At the r²SCAN level, an Mg atom dissolved interstitially in amorphous Ga2O3 (charge +2, mean over cells' lowest sites) (remark: this method missed its lab check; a learned potential made the glass) shows a nearest-neighbor distance of Mg of 1.98 Å.